Computed values

Formula; Symmetry; Case; Method; Remark; Result
monoclinic hafnium dioxide; -; Ba-for-Hf substitution adjacent to interstitial H, total magnetization (μB): 1 for q = -2, 0 for q = -3; r2SCAN; "one charge is never the lowest (negative U); the host also self-traps holes; such values missed their lab check"; emission linewidth at 0 K for hole capture by the -3 charge state 0.43 eV
beta-gallia; C2/m, monoclinic; P-for-O substitution, oxygen site having 3 gallium neighbours, mean distance 1.91 Å, excess of spin-up over spin-down worth 1 μB at charge 0 and 0 μB at charge -1; DD-r2SCAN; "one charge is never the lowest (negative U); the host also self-traps holes; such values missed their lab check"; emission linewidth at 0 K for hole capture by the -1 charge state 0.50 eV
beta-trisilicon tetranitride; P6₃/m, hexagonal; Tc-for-Si substitution, total magnetization (μB): 2 for q = +1, 1 for q = 0; HSE06; such values missed their lab check; "0 K emission peak width (FWHM) for capture of a CBM electron by the +1 charge state 0.50 eV; emission linewidth at 0 K for hole capture by the 0 charge state 0.50 eV"
HfZrO4; Pc; La on Zr's site next to a vacancy of O, on the O site with 1 Hf + 2 Zr neighbours at a mean 2.11 Å, net spin 1 μB at charge 0 and 0 μB at charge -1; DD-r2SCAN; "the host also self-traps holes; such values missed their lab check"; emission linewidth at 0 K for hole capture by the -1 charge state 0.49 eV
alpha-aluminium oxide; R3̄c, rhombohedral; F-for-O substitution adjacent to an O monovacancy, overall spin moment 0 μB when the defect charge is +1, 1 μB when it is 0, metastable arrangement when it is +1; HISS; such values missed their lab check; emission linewidth at 0 K for hole capture by the 0 charge state 0.71 eV
4H-carborundum; -; Sc-for-Si substitution adjacent to a Sc-for-Si substitution, Si_k–Si_k site pair, M(q = -1) = 1 μ_B, M(q = -2) = 0 μ_B; r2SCAN; "the pair isn't bound at some charges; such values missed their lab check"; "0 K emission peak width (FWHM) for capture of a CBM electron by the -1 charge state 0.37 eV; emission linewidth at 0 K for hole capture by the -2 charge state 0.25 eV"
C (carbon); Fd3̄m, cubic; substitutional Na impurity, total magnetization (μB): 1 for q = -2, 0 for q = -3; HSE06; "an unsure charge correction; such values missed their lab check"; "0 K emission peak width (FWHM) for capture of a CBM electron by the -2 charge state 0.16 eV; emission linewidth at 0 K for hole capture by the -3 charge state 0.15 eV"
baddeleyite (zirconium oxide); -; Pt-for-Zr substitution, total magnetization (μB): 1 for q = +1, 0 for q = 0; HISS; such values missed their lab check; 0 K emission peak width (FWHM) for capture of a CBM electron by the +1 charge state 0.52 eV
wurtzite aluminium nitride; -; P-for-Al substitution, total magnetization (μB): 1 for q = -1, 0 for q = -2; HISS; "one charge is never the lowest (negative U); such values missed their lab check"; emission linewidth at 0 K for hole capture by the -2 charge state 0.58 eV
cubic zinc telluride; -; Sb-for-Zn substitution, total magnetization (μB): 1 for q = +2, 0 for q = +1; HISS; such values missed their lab check; 0 K emission peak width (FWHM) for capture of a CBM electron by the +2 charge state 0.15 eV
alpha-quartz SiO2; P3221; C on O's site next to interstitial Li, net spin 2 μB at charge +1 and 1 μB at charge 0, in a metastable form at charge 0; DD-r2SCAN; "the pair isn't bound at some charges; such values missed their lab check"; "0 K emission peak width (FWHM) for capture of a CBM electron by the +1 charge state 0.73 eV; emission linewidth at 0 K for hole capture by the 0 charge state 0.72 eV"
cubic scandium(III) oxide; -; Sc monovacancy, scandium site having 6 oxygen neighbours, mean distance 2.12 Å, excess of spin-up over spin-down worth 0 μB at charge +1 and 1 μB at charge 0; DD-r2SCAN; "the spin is unsure; may be a broken-symmetry spin state; such values missed their lab check"; 0 K emission peak width (FWHM) for capture of a CBM electron by the +1 charge state 0.63 eV
cubic yttrium(III) oxide; -; Sb-for-Y substitution, at the Y site with 6 O neighbors (average distance 2.28 Å), spin moment 0 μB in the 0 charge state and 1 μB in the -1 charge state, with the 0 charge state in a metastable structure; r2SCAN; "one charge is never the lowest (negative U); one vibration describes it poorly; the host also self-traps holes; such values missed their lab check"; emission linewidth at 0 K for hole capture by the -1 charge state 0.45 eV
diamond cubic Si; Fd-3m; In on Si's site next to Sn on Si's site, net spin 1 μB at charge 0 and 0 μB at charge -1; HSE06; "the pair isn't bound at some charges; such values missed their lab check"; "0 K emission peak width (FWHM) for capture of a CBM electron by the 0 charge state 0.14 eV; emission linewidth at 0 K for hole capture by the -1 charge state 0.12 eV"
rutile germanium oxide; -; Ir-for-Ge substitution, total magnetization (μB): 2 for q = +1, 1 for q = 0; HISS; such values missed their lab check; "0 K emission peak width (FWHM) for capture of a CBM electron by the +1 charge state 0.60 eV; emission linewidth at 0 K for hole capture by the 0 charge state 0.59 eV"
MgO (magnesium monoxide); Fm3̄m, cubic; Cu-for-Mg substitution, total magnetization (μB): 1 for q = 0, 0 for q = -1; HSE06; such values missed their lab check; "0 K emission peak width (FWHM) for capture of a CBM electron by the 0 charge state 0.75 eV; emission linewidth at 0 K for hole capture by the -1 charge state 0.71 eV"